amorphous In-Zn oxide (In:Zn = 1:5), Zn atom (bonded to 4 O; 2.90 Å from the defect) at an O vacancy with one H 2.2 Å away (charge -1; as H on metal; the missing O was bonded to 4 Zn; the metals nearest to the vacant site are Zn at 1.6 Å, Zn at 1.6 Å, Zn at 1.9 Å, Zn at 2.3 Å and Zn at 3.4 Å) by r2SCAN (remark: not checked against measurements; a learned potential made the glass; it may ionize in a larger cell; metals trap two of the electrons, and in HSE06 such forms are almost never as stable as charge +1; without the cell's charged background, about 0.2 eV higher per unit of positive charge; with the core hole its sign may differ) -> Zn 1s BE shift (initial state only) vs. mean Zn BE of the defect-free film 0.13 eV, defect-induced initial-state shift in the Zn 1s binding energy of the same atom -0.01 eV